With transition-state theory on r2SCAN+rVV10, we obtain for one CO molecule in SiO2 glass of ordinary density modelled by the bond-switching method (bottleneck geometry for a single cell: centre to nearest atom of the empty glass 2.36 Å, ring composition 7 Si and 7 O, shortest guest–glass separation C···O 2.57 Å) (remark: not checked against measurements; the glass is a bond-switching model; uncertain by an order of magnitude or more; a real film may be far more permeable) a log10 of the permeability in mol/(m s Pa) (that cell's, dilute gas, 25 °C) of -23.3, a log10 of the permeability in mol/(m s Pa) (that cell's, dilute gas, 200 °C) of -20.4, a log10 of the permeability in mol/(m s Pa) (that cell's, dilute gas, 400 °C) of -18.9 and a log10 of the permeability in mol/(m s Pa) (that cell's, dilute gas, 900 °C) of -17.3.